Computed values

Calculations on the etch step F2(g) → F (on a further Si and a further Si) + F (on the site's own Si), with the surface's Si-Si parted (the first reaction of F2 near the Si-Ge back bond of (*Ge)2SiF2; once the site has reacted with 1 F2; Ge in place of three of the site's Si neighbours) on Si(100)-(2×1), with one F on each dimer atom (1.18 nm² cell) with RPBE//r2SCAN+rVV10 (remark: not checked against measurements) yield an E_ads of the reactant prior to reaction (more negative = stronger binding) of 0.16 eV and an energy change from the separated reactants to the product of -5.19 eV.
With RPBE//r2SCAN+rVV10, we obtain for the ligand transfer F* + Hhfac → hfac* + HF, which hands hfac to a top Si atom (originally bonded to 3 O and 1 F) on a-SiO2 with 4.1 F/nm² (1.45 nm² cell) (remark: not checked against measurements; one patch of a glass that a learned potential made) an E_ads of the reactant prior to reaction (more negative = stronger binding) of 0.33 eV, a ΔE (separated reactants → separated products) of 1.47 eV, an E(adsorbed products) − E(separated reactants) of 1.43 eV and a product desorption energy of 0.04 eV.